First-principles data

With r2SCAN with spin-orbit coupling, we obtain for Na2Sr2Th3N6 (space group R-3m, No. 166) a r2SCAN spin splitting at the valence band maximum of 0.000 meV, a linear-in-k spin-splitting parameter of the valence band edge from r²SCAN of 0.00 eV Å, a Rashba-like share of the spin pattern at the top of the valence band (r2SCAN meta-GGA) of 0.00 %, a r2SCAN spin splitting at the conduction band minimum of 0.000 meV and a r²SCAN linear spin-splitting constant α_CBM of 0.00 eV Å.
With r2SCAN with spin-orbit coupling, we obtain for BiSc4IrSb4I30 (space group P1, No. 1) a r2SCAN spin splitting at the valence band maximum of 21 meV, a linear-in-k spin-splitting parameter of the valence band edge from r²SCAN of 0.14 eV Å, a Rashba-like share of the spin pattern at the top of the valence band (r2SCAN meta-GGA) of 24 %, a single-axis spin fraction at the valence band edge in r²SCAN of 92 % and an overall weight of one spin axis in the VB-edge spin texture with the r2SCAN meta-GGA of 88 %.
With r2SCAN with spin-orbit coupling, we obtain for Hg3Zn2Be5Te10 (space group C222, No. 21) a r2SCAN spin splitting at the valence band maximum of 0.000 meV, a linear-in-k spin-splitting parameter of the valence band edge from r²SCAN of 0.06 eV Å, a Rashba-like share of the spin pattern at the top of the valence band (r2SCAN meta-GGA) of 0.00 %, a single-axis spin fraction at the valence band edge in r²SCAN of 70 % and an overall weight of one spin axis in the VB-edge spin texture with the r2SCAN meta-GGA of 51 %.
With r2SCAN with spin-orbit coupling, we obtain for Ba24YTh6PaS56 (space group Amm2, No. 38) a r2SCAN spin splitting at the valence band maximum of 0.000 meV, a linear-in-k spin-splitting parameter of the valence band edge from r²SCAN of 0.01 eV Å, a Rashba-like share of the spin pattern at the top of the valence band (r2SCAN meta-GGA) of 0.00 %, a r2SCAN spin splitting at the conduction band minimum of 1 meV and a r²SCAN linear spin-splitting constant α_CBM of 0.01 eV Å.